First-principles data

r2SCAN predicts that CrVSiO4F in C2/c has a maximum atomic magnetic moment μ$_{max}$ of 2.64 Bohr magnetons, a J$_s$ of 0.10 T, a magnitude of the spin polarisation of the Fermi-level density of states of 59 % and a lowest energy among non-FM spin configurations, referenced to FM of -113 meV per magnetic atom. r2SCAN predicts that orthorhombic Fe$_3$Cu$_2$ZnAl$_4$ in #47 has an enthalpy of formation of -0.19 eV per atom. r²SCAN+rVV10 gives the (110) tetragonal Hg$_2$AuInTe$_4$ surface in #121 a surface energy σ of 0.31 J/m^2. r2SCAN gives Li2RuNbO6 in P2/c an atomic volume of 10.7 Å^3/atom. r2SCAN gives cubic GaSi$_5$ in #223 an atomic volume of 22.8 Å^3/atom. a search for other structures (r²SCAN+U, from learned potentials' guesses) gives monoclinic Ho$_2$CrO$_5$ in #15 a ΔE from this crystal to the lowest-energy alternative found by structure search of -10 meV/atom. r²SCAN+rVV10 predicts that monoclinic Sn$_2$SbO$_6$ in #4 has an enthalpy of formation of -1.81 eV per atom. r2SCAN predicts that Hf2TaC in P-3m1 has an enthalpy of formation of -0.53 eV per atom. r²SCAN+U gives tetragonal CrTiO$_4$ in #109 a D$_{calc}$ of 4.55 g/cm^3, a decomposition energy (negative if stable) of 52 meV/atom and an electronic DOS g(E$_F$) of 0.04 per eV per atom. When V2O5 (Pmmn) is measured, the bulk modulus is 50 GPa. r²SCAN+rVV10 predicts that orthorhombic V$_2$O$_5$ in #62 has a B$_0$ of 53 GPa. r2SCAN predicts that rhombohedral MgCN$_2$ in #166 has a D$_{calc}$ of 2.46 g/cm^3, a decomposition energy (negative if stable) of -317 meV/atom and an energy of cohesion of 5.48 eV per atom. an optimally tuned hybrid (PBE-based) predicts that rhombohedral LiScTe$_2$ in #166 has an optimally tuned α$_{SR}$ of 33.4 % and a spread Ω of the Wannier function used in the optimal tuning of 3.21 Å². r2SCAN gives monoclinic ScMo(BO$_3$)$_2$ in #15 (remark: not an altermagnet) a degree of spin polarisation of a current flowing in the best direction of 0.00 %, a maximal altermagnetic spin-splitting energy of 0.00 eV and an average AM spin splitting of 0.000 eV. r²SCAN, harmonic predicts that LiSi3N4 in Cmc21 has a frequency of the lowest-lying optic mode at the Brillouin-zone centre (r²SCAN, imaginary taken as negative) of 98 cm^-1, a r2SCAN wavenumber of the highest optical mode at Γ excluding the non-analytical term of 1215 cm^-1, a lowest phonon frequency at cell-doubling wave vectors from r2SCAN (negative values denote imaginary modes) of 65 cm^-1, a phonon ω$_{min}$ (r2SCAN, negative if imaginary, else 0) of 0 cm^-1, a max. phonon freq. (r2SCAN) of 1223 cm^-1 and an average phonon frequency (r2SCAN) of 567 cm^-1. HSE06 gives trigonal ZnMnO$_2$ in #156 a theoretical band gap E$_g$ of 1.70 eV. r2SCAN predicts that monoclinic InRuO$_4$ in #13 has an atomic volume of 11.6 Å^3/atom. r2SCAN gives tetragonal Bi$_2$HgO$_6$ in #136 an atomic volume of 14.2 Å^3/atom. r2SCAN gives rhombohedral CrTaN$_2$ in #160 a B$_0$ of 313 GPa. r²SCAN+rVV10 gives trigonal BiIn$_3$Te$_6$ in #163 an atomic volume of 44.9 Å^3/atom. r²SCAN+rVV10 predicts that rhombohedral Ca$_3$LaSb$_3$ in #161 has a D$_{calc}$ of 4.78 g/cm^3, a decomposition energy (negative if stable) of -16 meV/atom and an energy of cohesion of 4.06 eV per atom. HSE06 predicts that SnNb2SbO7F in P21 (remark: with spin-orbit coupling) has a decomposition energy (negative if stable) of 42 meV/atom. Experimentally, MnF3 (C2/c) has a formation enthalpy of -1071 kJ/mol (298.15 K). r²SCAN+U gives monoclinic MnF$_3$ in #15 an enthalpy of formation of -2.77 eV per atom. r2SCAN gives orthorhombic Cr$_6$Co$_3$NiSi$_2$C$_2$ in #46 an enthalpy of formation of -0.18 eV per atom. r2SCAN predicts that monoclinic Mg$_2$Fe$_2$Se$_5$ in #12 has a net spin moment of 0.00 μB per atom.